Q: What does r2SCAN+rVV10 give for W2Mo4CoRu3 (space group Amm2) (remark: doubtful: the cell and its end members may not have kept one structure)?
A: The energy of mixing from WMo2Co2 and WMo2Ru2 in the I4mm structure is -30.72 meV/atom.

Q: What does PBEsol give for WMo₂CoRu (space group Fmm2, #42) (remark: doubtful: the cell and its end members may not have kept one structure)?
A: The energy of mixing from WMo2Co2 and WMo2Ru2 in the I4mm structure is -23.94 meV/atom.